DFT results

Calculations on TeO3(0001) (R-3c) contacted by Al(111) (Fm-3m) with r2SCAN+rVV10 with HSE06 band edges (remark: this method failed a lab check: a barrier's change between two metals on one substrate) yield an electron barrier of -0.307 eV and a hole barrier of 3.45 eV.

With r2SCAN+rVV10, we obtain for Pnma SrH2(100) on Pmc21 AlGaN2(100) [wurtzite (11-20)] a work of separation of 2.28 J/m², a shortest distance across of 1.69 Å and an interface dipole of -1.23 eV.

With r2SCAN+rVV10 with HSE06 band edges, we obtain for Pm-3m YAg(100) on Pm-3m PbTiO3(100) (remark: this method failed a lab check: a barrier's change between two metals on one substrate) an electron barrier of -0.0716 eV and a hole barrier of 2.78 eV.

With r2SCAN+rVV10, we obtain for the interface between Pt(111) and BeAl2O4(100) (olivine type) a spacing of 2.09 Å.

Calculations on Cmcm ZrTe5(010) on P63/mmc LiNbO2(0001) with r2SCAN+rVV10 yield a shortest distance across of 2.70 Å and an interface dipole of 2.77 eV.

Calculations on F-43m CuCl(110) on Cmce P(010) with r2SCAN+rVV10 yield a work of separation of 0.404 J/m², a shortest distance across of 2.21 Å and an interface dipole of 0.531 eV.

Calculations on GeS(100) (Pnma) on top of AlSb(110) (F-43m) with r2SCAN+rVV10 with HSE06 band edges yield a valence offset (film less substrate) of -0.829 eV and a conduction offset (film less substrate) of -0.694 eV.

Calculations on the interface between NiAl(110) and Al-terminated LiAlO2(101) (γ-LiAlO2 type) with r2SCAN+rVV10 yield a spacing of 1.67 Å.

With HSE06 + spin-orbit coupling, we obtain for the AlAs1−xSbx (x = 0.5625)–AlSb heterointerface, coherently strained to (001)-oriented InAs an electron barrier from the first layer into the second of 0.283 eV, a hole barrier from the first layer into the second of -0.200 eV, a calculated first layer's gap of 1.34 eV and a calculated second layer's gap of 1.42 eV.

With r2SCAN+rVV10 with HSE06 band edges, we obtain for BeAl2O4(010) (Pnma) contacted by NbC(100) (Fm-3m) (remark: this method failed a lab check: a barrier's change between two metals on one substrate) an electron barrier of 3.36 eV and a hole barrier of 5.04 eV.

Calculations on the YB6(110) (Pm-3m)/TaSi2(0001) (P6422) interface, lattice match 3 with r2SCAN+rVV10 yield a work of separation of 3.04 J/m², a shortest distance across of 1.98 Å and a contact potential of 1.35 eV.

Calculations on ThSe2(001) (Pnma) contacted by In(101) (I4/mmm) with r2SCAN+rVV10 with HSE06 band edges (remark: this method failed a lab check: a barrier's change between two metals on one substrate) yield an electron barrier of 0.253 eV and a hole barrier of 0.798 eV.

Calculations on a PdIn contact to Ga2AsP(110) with r2SCAN with HSE06 band edges (remark: this method failed a lab check: a barrier's change between two contacts on one III–V crystal; this method failed a lab check: a barrier's change between two nitrides or other such compounds on Si or Ge) yield an electron barrier of 1.15 eV and a hole barrier of 0.659 eV.

With r2SCAN+rVV10 with HSE06 band edges, we obtain for the interface between Pt(111) and Al2O3(100) (β-gallia structure) an electron barrier of 3.80 eV.

With r2SCAN+rVV10, we obtain for the IrF3(01-12) (R-3c)/SnWO4(010) (Pnna) interface a work of separation of 1.61 J/m², a shortest distance across of 2.21 Å and an interface dipole of 2.90 eV.

Calculations on Tl(0001) on NaCl(110) (rock salt structure) with r2SCAN+rVV10 with HSE06 band edges yield an electron barrier of 2.36 eV.